Simulation summary

Q: What does harmonic transition-state theory on r2SCAN+rVV10//rev-vdW-DF2 give for the dissociation of adsorbed Mo(CH2CHCHCH2)3 into adsorbed Mo(CH2CHCHCH2)2(CH2CHCHCH) and H on NH-precovered Mo(110) (9.1 NH per nm²) (1.75 nm² of surface per periodic cell) (remark: the same calculation in rev-vdW-DF2 missed its lab check on clean surfaces' barriers; an adsorbed state may be short-lived; the layer has a lower arrangement that the search missed; the barrier may be too low, as DFT didn't follow the whole path; may be too fast, as any rise to the separated fragments isn't counted)?
A: The log10 k_fwd (s⁻¹) at 200 °C is 4.2, the log10 k_fwd (s⁻¹) at 300 °C is 5.7 and the log10 k_fwd (s⁻¹) at 400 °C is 6.8.

Task: estimate the harmonic transition-state theory on rev-vdW-DF2 result for the reaction Rh(C2H4)2(acac)* → Rh(CH3C(O)CHC(CH2)O)(C2H4)2* + H* on Rh(111) precovered with 15.9 Zn per nm² (1.57 nm² cell, acac: acetylacetonate) (remark: this method missed its lab check on clean surfaces' barriers; may be too fast, as any rise to the separated fragments isn't counted).
Answer: log10 k_fwd (s⁻¹) at 200 °C -2.1, log10 k_fwd (s⁻¹) at 300 °C 0.3, log10 k_fwd (s⁻¹) at 400 °C 2.1 and log₁₀ of the surface reaction probability per collision from the gas phase at 300 °C -11.1

Task: estimate the harmonic transition-state theory on rev-vdW-DF2 result for the reaction (CH3)3CNH2* → CH3C(CH2)(CH3)NH2* + H* on Ru(0001) precovered with 4.9 C2H5 per nm² (1.02 nm² cell) (remark: this method missed its lab check on clean surfaces' barriers; the layer rearranges into a higher form than its reference, and a lower one may exist; the layer has a lower arrangement that the search missed; the search may have missed a lower arrangement of the layer; may be too fast, as any rise to the separated fragments isn't counted).
Answer: log10 k_fwd (s⁻¹) at 200 °C 6.4, log10 k_fwd (s⁻¹) at 300 °C 7.4 and log10 k_fwd (s⁻¹) at 400 °C 8.2